DFT results

HgSe₂Tl₂ (P2₁/c), neutral Se on the Hg site (SeHg), supercell of 30 atoms; HSE06 hybrid DFT; calculated widest gap near the Fermi level: 0.868 eV; calculated gap between filled and empty levels: 0.000 eV
Ti2Sn (P63/mmc), Bi substituting for Ti (11-fold site), 1 in 24; r2SCAN+SOC; density of states within about 0.4 eV of the Fermi level: 0.840 states/eV per atom
Fe4CoPtNi2 (Pmm2); r2SCAN meta-GGA; lattice constant a: 3.489 Å; lattice constant b: 3.740 Å; lattice constant c: 7.362 Å
BaOSZn (P3m1); HSE06 hybrid DFT; calculated band gap: 3.5 eV [measured: BaOSZn (orthorhombic): band gap 3.9 eV]